Computed values

compound, symmetry, case, method, remark, result
C18H8N4O2, C2/m, at 4 GPa, HSE06+D3(BJ), -, computed E_g 2.47 eV
Ca2MnSbO6, C2/m, -, r²SCAN, not the ground state, effective mass of electrons 1.18 m_0
ordered Mg0.4Zn0.6S0.8Se0.2, I-4m2, -, PET-OMat-S (machine-learned potential), -, volume per atom 22.0 Å³/atom
FePd2Ni, P2/m, -, PET-OMat-S (machine-learned potential), -, lowest optical-branch frequency at the BZ center (negative for an imaginary mode) 74.03 cm⁻¹
AlSH, P1, -, mBEEF, -, computed direct band gap 3.138 eV
NaLi3Au4Br8, R-3m, -, vdW-DF2, -, volume per atom 30.4 Å³/atom
ScBN2, C2/m, "+2% uniaxial strain along [100], other dimensions held", r²SCAN, -, mean NN distance 1.661 Å; minimum distance from N to its nearest neighbors 1.423 Å; maximum distance from N to its first-shell neighbors 1.567 Å
Al6Pb5, R-3c, -, r²SCAN, -, bulk modulus 44 GPa
SrHOCl, P6_3mc, "+2.25% biaxial strain in the (11-20) plane, other dimensions held", GGA-PBEsol, -, effective mass of electrons 0.40 m_0
Pb4CdTe5, C2/m, at 1.5 GPa, HSE, -, volume per atom 32.1 Å³/atom
ordered In1.25Ga0.25Al0.5NP, Pm, -, r²SCAN, -, lattice parameter a 6.483 Å; length of lattice vector b 3.728 Å; c-axis lattice parameter 12.36 Å; calculated density 4.953 g/cm3; mean NN distance 2.121 Å; conventional-cell β 99.97 deg
InGa2TeSe2, P3m1, +2% biaxial strain in the (0001) plane, r2SCAN+D3(BJ), -, volume per atom 28.8 Å³/atom